Within r2SCAN, Ta11InSi24 in C2, #5 is found to have a density of 8.77 g/cm³, an energy above competing phases of 104 meV/atom, a cohesive energy of 5.93 eV/atom and a states at Fermi level of 0.30 per eV per atom.

Ba8Sr7ZrO4(O2)14 in P1 was studied in r2SCAN, where its density equals 5.08 g/cm³, its energy above competing phases equals 100 meV/atom and its cohesive energy equals 4.72 eV/atom.

Within HSE06, Ag2ZrF7 in P2_1/c, #14 is found to have a computed least direct gap of 0.58 eV.

In7RhAs8S32 in I-4, #82 was studied in r²SCAN+rVV10, where its shear modulus equals 12 GPa and its Young's modulus equals 30 GPa.